Calculated properties

With HSE, we obtain for wurtzite AlN with Zn on 8.33% of the cation sites and Ta on 4.17% of the cation sites (stress-free, one quasi-random Al42Zn4Ta2N48 cell) (remark: the same calculation in r2SCAN+rVV10 missed its lab check) a high-frequency dielectric constant perpendicular to the c axis of 4.39 and an ε∞ (E ∥ c) of 4.57. With HSE, we obtain for zinc- and niobium-codoped wurtzite GaN, with 16.7% and 8.33% of cation sites occupied, respectively (stress-free, one quasi-random Ga36Zn8Nb4N48 cell) (remark: the same calculation in r2SCAN+rVV10 missed its lab check) a high-frequency dielectric constant perpendicular to the c axis of 5.49 and an ε∞ (E ∥ c) of 5.67. With HSE, we obtain for wurtzite AlN with substitutional Zn on 6.25% of cations, charge-compensated by N vacancies on 2.08% of the N sublattice (stress-free, one quasi-random Al45Zn3N47 cell) (remark: the same calculation in r2SCAN+rVV10 missed its lab check) a high-frequency dielectric constant perpendicular to the c axis of 4.21 and an ε∞ (E ∥ c) of 4.42. With DFT-LDA, we obtain for wurtzite ZnO with Mg on 33.3% of the cation sites ((0001) film at +3% biaxial strain, one quasi-random Zn32Mg16O48 cell) (remark: the same calculation in r2SCAN+rVV10 missed its lab check) a high-frequency dielectric constant perpendicular to the c axis of 4.06 and an ε∞ (E ∥ c) of 4.12. Calculations on hexagonal wurtzite Al₀.₇₅Sc₀.₂₅N with a cation-site Si fraction of 8.33% and an anion-site C fraction of 8.33% (stress-free, one quasi-random Al32Sc12Si4C4N44 cell) with GGA-PBEsol (remark: the same calculation in r2SCAN+rVV10 missed its lab check) yield a high-frequency dielectric constant perpendicular to the c axis of 5.49 and an ε∞ (E ∥ c) of 5.79. Calculations on w-GaN:Gd with Gd at 8.33% of cation sites (stress-free, one quasi-random Ga44Gd4N48 cell) with GGA-PBEsol (remark: the same calculation in r2SCAN+rVV10 missed its lab check) yield a high-frequency dielectric constant perpendicular to the c axis of 6.15 and an ε∞ (E ∥ c) of 6.32. Calculations on wurtzite GaN with La on 33.3% of the cation sites ((0001) film at -1% biaxial strain, one quasi-random Ga32La16N48 cell) with r²SCAN (remark: the same calculation in r2SCAN+rVV10 missed its lab check) yield a high-frequency dielectric constant perpendicular to the c axis of 6.81 and an ε∞ (E ∥ c) of 6.86. With r²SCAN+rVV10, we obtain for wurtzite AlN with Mg on 8.33% of the cation sites and Zr on 8.33% of the cation sites ((0001) film at -1% biaxial strain, one quasi-random Al40Mg4Zr4N48 cell) (remark: this method missed its lab check) a high-frequency dielectric constant perpendicular to the c axis of 4.56 and an ε∞ (E ∥ c) of 4.81. Calculations on magnesium- and hafnium-codoped wurtzite Al₀.₇₅Sc₀.₂₅N, with 4.17% and 4.17% of cation sites occupied, respectively (stress-free, one quasi-random Al32Sc12Hf2Mg2N48 cell) with GGA-PBEsol (remark: the same calculation in r2SCAN+rVV10 missed its lab check) yield a high-frequency dielectric constant perpendicular to the c axis of 5.34 and an ε∞ (E ∥ c) of 5.66. Calculations on magnesium- and zirconium-codoped wurtzite GaN, with 12.5% and 12.5% of cation sites occupied, respectively (stress-free, one quasi-random Ga36Mg6Zr6N48 cell) with r²SCAN (remark: the same calculation in r2SCAN+rVV10 missed its lab check) yield a high-frequency dielectric constant perpendicular to the c axis of 5.65 and an ε∞ (E ∥ c) of 5.86. Calculations on wurtzite Al0.67Sc0.33N with La on 16.7% of the cation sites ((0001) film at -2% biaxial strain, one quasi-random Al24Sc16La8N48 cell) with DFT-LDA (remark: the same calculation in r2SCAN+rVV10 missed its lab check) yield a high-frequency dielectric constant perpendicular to the c axis of 6.44 and an ε∞ (E ∥ c) of 6.57. Calculations on anion-substituted WZ ZnO ([S] = 4.17% of anions) (stress-free, Zn48O46S2 cell) with r²SCAN+rVV10 (remark: this method missed its lab check) yield a high-frequency dielectric constant perpendicular to the c axis of 4.45 and an ε∞ (E ∥ c) of 4.56. With r²SCAN+rVV10, we obtain for lithium- and gallium-codoped wurtzite ZnO, with 25% and 25% of cation sites occupied, respectively (stress-free, one quasi-random Zn24Li12Ga12O48 cell) (remark: this method missed its lab check) a high-frequency dielectric constant perpendicular to the c axis of 3.82 and an ε∞ (E ∥ c) of 3.89. Calculations on wurtzite AlN with Mg on 25% of the cation sites and Ti on 25% of the cation sites (stress-free, one quasi-random Al24Mg12Ti12N48 cell) with r²SCAN+rVV10 (remark: this method missed its lab check) yield a high-frequency dielectric constant perpendicular to the c axis of 5.24 and an ε∞ (E ∥ c) of 5.55. With r²SCAN, we obtain for indium- and lanthanum-codoped wurtzite AlN, with 4.17% and 4.17% of cation sites occupied, respectively (stress-free, one quasi-random Al44In2La2N48 cell) (remark: the same calculation in r2SCAN+rVV10 missed its lab check) a high-frequency dielectric constant perpendicular to the c axis of 4.52 and an ε∞ (E ∥ c) of 4.67. With r²SCAN, we obtain for calcium- and vanadium-codoped wurtzite AlN, with 16.7% and 8.33% of cation sites occupied, respectively (stress-free, one quasi-random Al36Ca8V4N48 cell) (remark: the same calculation in r2SCAN+rVV10 missed its lab check) a high-frequency dielectric constant perpendicular to the c axis of 5.14 and an ε∞ (E ∥ c) of 5.27. Calculations on Si-doped wurtzite Al₀.₆₇Sc₀.₃₃N with Si on 12.5% of cation sites and charge-compensating vacancies on 4.17% of cation sites (stress-free, one quasi-random Al24Sc16Si6N48 cell) with HSE (remark: the same calculation in r2SCAN+rVV10 missed its lab check) yield a high-frequency dielectric constant perpendicular to the c axis of 4.75 and an ε∞ (E ∥ c) of 4.92. Calculations on wurtzite GaN with Li on 2.08% of the cation sites and Ti on 4.17% of the cation sites (stress-free, one quasi-random Ga45Ti2LiN48 cell) with DFT-LDA (remark: the same calculation in r2SCAN+rVV10 missed its lab check) yield a high-frequency dielectric constant perpendicular to the c axis of 5.84 and an ε∞ (E ∥ c) of 6.05. With DFT-LDA, we obtain for O-doped wurtzite Al₀.₇₅Sc₀.₂₅N with O on 6.25% of anion sites and charge-compensating vacancies on 2.08% of cation sites ((0001) film at -3% biaxial strain, one quasi-random Al35Sc12N45O3 cell) (remark: the same calculation in r2SCAN+rVV10 missed its lab check) a high-frequency dielectric constant perpendicular to the c axis of 4.99 and an ε∞ (E ∥ c) of 5.18. Calculations on wurtzite GaN with Zn on 25% of the cation sites and Ti on 25% of the cation sites (stress-free, one quasi-random Ga24Zn12Ti12N48 cell) with DFT-LDA (remark: the same calculation in r2SCAN+rVV10 missed its lab check) yield a high-frequency dielectric constant perpendicular to the c axis of 7.10 and an ε∞ (E ∥ c) of 7.36. With r²SCAN+rVV10, we obtain for zinc- and hafnium-codoped wurtzite AlN, with 8.33% and 8.33% of cation sites occupied, respectively (stress-free, one quasi-random Al40Zn4Hf4N48 cell) (remark: this method missed its lab check) a high-frequency dielectric constant perpendicular to the c axis of 4.61 and an ε∞ (E ∥ c) of 4.89. With r²SCAN+rVV10, we obtain for wurtzite GaN with Sr on 4.17% of the cation sites and Ti on 4.17% of the cation sites (stress-free, one quasi-random Ga44Sr2Ti2N48 cell) (remark: this method missed its lab check) a high-frequency dielectric constant perpendicular to the c axis of 5.63 and an ε∞ (E ∥ c) of 5.82. With GGA-PBEsol, we obtain for w-AlN:In with In at 50% of cation sites (stress-free, one quasi-random Al24In24N48 cell) (remark: the same calculation in r2SCAN+rVV10 missed its lab check) a high-frequency dielectric constant perpendicular to the c axis of 6.09 and an ε∞ (E ∥ c) of 6.39. Calculations on lithium- and aluminum-codoped wurtzite ZnO, with 25% and 25% of cation sites occupied, respectively (stress-free, one quasi-random Zn24Li12Al12O48 cell) with r²SCAN+rVV10 (remark: this method missed its lab check) yield a high-frequency dielectric constant perpendicular to the c axis of 3.45 and an ε∞ (E ∥ c) of 3.52. With GGA-PBEsol, we obtain for wurtzite AlN with Zn on 16.7% of the cation sites and Zr on 16.7% of the cation sites ((0001) film at -3% biaxial strain, one quasi-random Al32Zn8Zr8N48 cell) (remark: the same calculation in r2SCAN+rVV10 missed its lab check) a high-frequency dielectric constant perpendicular to the c axis of 5.78 and an ε∞ (E ∥ c) of 6.03. With HSE, we obtain for magnesium- and tantalum-codoped wurtzite AlN, with 8.33% and 4.17% of cation sites occupied, respectively (stress-free, one quasi-random Al42Mg4Ta2N48 cell) (remark: the same calculation in r2SCAN+rVV10 missed its lab check) a high-frequency dielectric constant perpendicular to the c axis of 4.28 and an ε∞ (E ∥ c) of 4.48. With r²SCAN+rVV10, we obtain for B4-type GaN with 16.7% of its cation sites occupied by Sc, columnar dopant ordering along the c axis (stress-free, Ga40Sc8N48 cell) (remark: this method missed its lab check) a high-frequency dielectric constant perpendicular to the c axis of 5.59 and an ε∞ (E ∥ c) of 5.70. Calculations on wurtzite GaN with Yb on 4.17% of the cation sites (stress-free, one quasi-random Ga46Yb2N48 cell) with DFT-LDA (remark: the same calculation in r2SCAN+rVV10 missed its lab check) yield a high-frequency dielectric constant perpendicular to the c axis of 5.75 and an ε∞ (E ∥ c) of 5.91. With HSE, we obtain for w-AlN:Y with Y at 8.33% of cation sites (stress-free, one quasi-random Al44Y4N48 cell) (remark: the same calculation in r2SCAN+rVV10 missed its lab check) a high-frequency dielectric constant perpendicular to the c axis of 4.35 and an ε∞ (E ∥ c) of 4.51. With DFT-LDA, we obtain for w-Ga₀.₇₅Sc₀.₂₅N:Lu with Lu at 8.33% of cation sites (stress-free, one quasi-random Ga32Sc12Lu4N48 cell) (remark: the same calculation in r2SCAN+rVV10 missed its lab check) a high-frequency dielectric constant perpendicular to the c axis of 6.19 and an ε∞ (E ∥ c) of 6.37. Calculations on hexagonal wurtzite AlN with a cation-site Ti fraction of 2.08% and an anion-site C fraction of 2.08% (stress-free, one quasi-random Al47TiCN47 cell) with r²SCAN (remark: the same calculation in r2SCAN+rVV10 missed its lab check) yield a high-frequency dielectric constant perpendicular to the c axis of 4.28 and an ε∞ (E ∥ c) of 4.55. With r²SCAN, we obtain for calcium- and hafnium-codoped wurtzite GaN, with 8.33% and 8.33% of cation sites occupied, respectively (stress-free, one quasi-random Ga40Ca4Hf4N48 cell) (remark: the same calculation in r2SCAN+rVV10 missed its lab check) a high-frequency dielectric constant perpendicular to the c axis of 5.63 and an ε∞ (E ∥ c) of 5.80.